We ran ωB97M-V//ωB97X-D3(BJ) on the gas-phase dissociative ionization e⁻ + MeNH2 → NHMe + H⁺ + 2 e⁻ (parent molecule: methylamine) and found that its thermochemical threshold energy at 0 K is 17.64 eV.
We ran r2SCAN on Mn substituting for Rh at the coincidence interface of RhAl(110) with O-terminated α-quartz SiO2(0001) (substituting for Rh 0.3 Å from the interface plane, towards the SiO2, one solute atom per 1.25 nm², matched at 10:6 surface cells, rotated by 0°, SiO2 strained by 0.9% and -1.1%) (remark: not checked against measurements; an idealized interface, with no sites tried inside the SiO2; the partner has distorted; the solute relaxes over 1 Å off that site) and found that its segregation energy from a substitutional site in bulk RhAl (negative if bound) is -1.53 eV.
When YNiGa [Pnma] (relaxed using the r2SCAN functional, b the shortest axis and c the longest) is calculated with r2SCAN + Boltzmann transport with a constant mean free path (remark: not checked against measurements), the transverse orbital magnetoresistance Δρ/ρ (averaged over three axes, with field times mean free path at 100 T nm) is 2.2 %, the transverse orbital magnetoresistance Δρ/ρ (averaged over three axes, with field times mean free path at 1000 T nm) is 48 %, the longitudinal orbital magnetoresistance Δρ/ρ (averaged over three axes, with field times mean free path at 100 T nm) is 1.3 % and the longitudinal orbital magnetoresistance Δρ/ρ (averaged over three axes, with field times mean free path at 1000 T nm) is 25 %.
When the etch step (*N)2(*NH)Si(NH2) + HF(g) → (*N)2SiF(NH2)···*NH2 (HF adding across the Si-N back bond (to *NH), with a neighbouring group of the surface as the proton's relay) on NH2/NH-terminated a-Si3N4 (4.3 NH2 nm⁻², 4.3 NH nm⁻²) (at the Si that starts bonded to N at 1.71, N at 1.71, N at 1.81 and N at 1.85 Å, 1.16 nm² cell) is calculated with HSE06-D3(BJ)//r2SCAN+rVV10 (remark: r2SCAN+rVV10 missed its lab check on barriers; a higher saddle may lie on the way; its edge-sharing tetrahedra may be unusually reactive; one patch of a glass that a learned potential made; one site of one small amorphous model; other bonds change too; the saddle covers only a later part of the step; the saddle covers only part of the step; the surface is metastable, as it has a lower form), the reverse barrier is 3.56 eV.
We ran a mean-field microkinetic model on optB88-vdW//rev-vdW-DF2 (worse than guessing on published processes) on thermal ALD of Rh on Rh(211) from Rh(CH2CHCHCH2)Cp, then H2O (doses: 10 Pa for 2 s then 100 Pa for 10 s, with 5 s purges) (remark: this model missed its lab check; every site acts as a step edge in the model; the precursor already loosens a ligand as it lands; the model has no sink for the precursor's carbon, so any that stays limits growth; no growth of Rh, with solid C favoured; that may be false, as this functional puts deposition too far uphill) and found that its net Rh growth per cycle (100 °C) is 0.00 atoms/nm² and its net Rh growth per cycle (200 °C) is 0.00 atoms/nm².
When aqueous-phase scission of the silicon–oxygen bond in SiF3-OSi(OH)F2 (a molecular model for SiO2) by the F⁻ ion (3 additional explicit water molecules, 1 M etchant, associative mechanism) is calculated with ωB97M-V/C-PCM//B3LYP-D4 (remark: this method missed its lab check; no saddle was found, so a constrained structure stands in for it), the Gibbs energy of the first transition state relative to the separated reactants (Si-O forms and 2 H transfers, 25 °C) is 5.7 kJ/mol.
We ran RPBE on r2SCAN geometries on Mg_Ta substitutional defect in amorphous Cu50Ta50 (arithmetic mean over sites) (remark: the same calculation in r2SCAN missed its lab check; a learned potential made the glass; only 1 site gave a value; sites were chosen for an easy hop of the host's atom) and found that its activation energy of the vacancy hop relative to Ta's own (barrier difference less binding) is -1.23 eV.
When cyclo[CH2CH2CH2CH2CH2CH] adsorbed on Ru(10-11) is calculated with RPBE//rev-vdW-DF2 (remark: the same calculation in rev-vdW-DF2 missed its lab check), the formation energy (against CH4(g) and H2(g)) is 5.80 eV.
When acetic acid adsorbed on bare bixbyite Y2O3(111) (coverage 0.52 per nm², reacted: split into C2H3O2 (on Y) and H (on O), 1 O-H bond opened) is calculated with HSE06-D3//r2SCAN+rVV10 (remark: other products may be lower), the reactive adsorption energy from the gas (negative if exothermic) is -3.46 eV.
We ran RPBE on Ag in fcc Au: grain-boundary diffusion, Σ9 (221)[1-10] symmetric tilt (remark: the same calculation in r2SCAN missed its lab check; may depend on the cell's width) and found that its activation energy in the easiest direction minus the bulk's is -0.08 eV and its activation energy in the easiest direction minus the bulk's, plus the segregation energy is -0.11 eV.
When a hafnium-on-gallium substitution (Hf_Ga) in cubic GaAs (1×10²⁰ cm⁻³ of defects in the +1 charge state, neglecting phonon-carrier scattering) is calculated with PBEsol (partly with r2SCAN force constants) + T-matrix and Boltzmann transport (remark: the same calculation in r2SCAN missed its lab check on dopants that give free carriers; the defect's scattering is probably a little low; from a small supercell, whose images affect the defect strongly), the reduction of the lattice thermal conductivity at 300 K is 49 % and the added thermal resistivity at 300 K is 27 m K/kW.
When the reaction Al(CH3CH(CH2)CH3)(Cp)* → Al(CH3CH(CH2)CH3)* + (Cp)* on Al-terminated Al3Ta(110) is calculated with RPBE//rev-vdW-DF2 (remark: this method puts whole depositions too far uphill), the reaction energy (each species adsorbed separately) is -0.15 eV.